Computed values

| crystal | space group | theory | calculated band-gap energy [eV] |
|---|---|---|---|
| SrTiF<sub>5</sub> | C2/c, no. 15 | r²SCAN+U | 2.28 |
| Fr2RbLaF6 | Fm-3m | DFT-HSE06 | 7.40 |
| CuTaS2 | P63/mmc | DFT-HSE06 | 0.32 |
| SnTe<sub>2</sub> | R-3m, no. 166 | DFT-HSE06 | 0.00 |